Simulation summary

* Al2InGaAsSb3 (Amm2, No. 38), cell parameters taken from Al2InGaPSb3: PET-MAD-S 1.6 (machine-learned potential) lowest optical phonon at the zone centre (negative if imaginary) 26.27 cm⁻¹